Simulation summary

With r2SCAN, we obtain for Sn-for-Ti substitution in amorphous TiB$_2$ (sample mean, one value per site) (remark: not checked against measurements; a learned potential made the glass; other atoms move most in some hops; some hops end in hardly any well; some hops differ from the host atom's; sites were chosen for an easy hop of the host's atom) an E$_a$(vacancy hop) − E$_a$(Ti self-hop), from barrier difference minus vacancy binding of -1.17 eV.